Simulation summary

formula & symmetry & method & shear modulus [GPa] & Young's modulus [GPa] \\
\hline
Y2VO5 & Pnma & DFT-r2SCAN & 72 & 184 \\
La$_{5}$Sn$_{3}$O & P6$_{3}$/mcm & r2SCAN+rVV10 & 36 & 90 \\
BaNiF6 & R-3m & DFT-r2SCAN & 26 & 67 \\
BaGa$_{2}$Si$_{4}$ & Fddd & DFT-r2SCAN & 33 & 85 \\
K$_{6}$Ta$_{3}$Nb$_{3}$O$_{12}$(BO$_{3}$)$_{4}$ & Pm & DFT-r2SCAN & 56 & 149 \\
Co$_{2}$PdSn$_{4}$ & R$\bar{3}$m & DFT-PBEsol & 50 & 132 \\
Ba$_{7}$Th(BO$_{3}$)$_{6}$ & R$\bar{3}$ & DFT-r2SCAN & 26 & 64 \\
yttrium tungstate & C2/c & DFT-r2SCAN & 39 & 101 \\
Cs3Bi2Sb5 & P41 & r2SCAN+rVV10 & 4 & 10 \\
Ba8AgP5 & P1 & r2SCAN+rVV10 & 19 & 48 \\
La$_{4}$Nb$_{4}$W$_{5}$O$_{27}$ & P$\bar{3}$c1 & DFT-r2SCAN & 91 & 234 \\
GeRuS & Pmn2$_{1}$ & r2SCAN+rVV10 & 111 & 271 \\
ordered Zr$_{0.2}$Ti$_{0.8}$C & R$\bar{3}$m & DFT-r2SCAN & 182 & 440 \\
Zn3Be11S13 & P1 & DFT-r2SCAN & 49 & 121 \\
CaMo$_{2}$O$_{4}$ & Pnma & r2SCAN+U & 72 & 190 \\
Pt$_{7}$S$_{8}$ & Pmmm & r2SCAN+rVV10 & 32 & 89 \\
Ba$_{2}$FeSbS$_{5}$ & Pnma & r2SCAN+rVV10 & 20 & 49 \\
Sr2LaAlGe2O9 & Cmcm & DFT-r2SCAN & 45 & 115 \\
Cr$_{3}$SiB$_{4}$ & Pmmm & DFT-r2SCAN & 173 & 429 \\
ordered SiSb$_{0.5}$As$_{1.5}$ & Pbam & r2SCAN+rVV10 & 19 & 45 \\
ZnGaRhO$_{4}$ & Imma & DFT-r2SCAN & 76 & 202 \\
MgGa$_{2}$N$_{2}$ & P3m1 & DFT-r2SCAN & 60 & 156 \\
TlScZr$_{2}$Se$_{6}$ & R$\bar{3}$ & r2SCAN+rVV10 & 16 & 41 \\
Fe$_{6}$GeTe$_{6}$S$_{2}$ & C222 & DFT-r2SCAN & 12 & 30 \\
InAlO3 & Pnma & DFT-r2SCAN & 74 & 192 \\
RuPtIn$_{2}$ & Fm$\bar{3}$m & r2SCAN+rVV10 & 44 & 122 \\
scheelite-type PbWO4 & I41/a & r2SCAN+U & 26 & 71 \\
LaCu$_{2}$O$_{4}$ & C2/c & r2SCAN+U & 52 & 141 \\
3R-MoSe2 & R3m & r2SCAN+rVV10 & 34 & 83 \\
Na$_{4}$TeO$_{5}$ & P$\bar{1}$ & DFT-r2SCAN & 45 & 110 \\
Li6BeO4 & C2/c & DFT-r2SCAN & 65 & 159 \\
ZnInAsTe & R3m & r2SCAN+rVV10 & 26 & 67 \\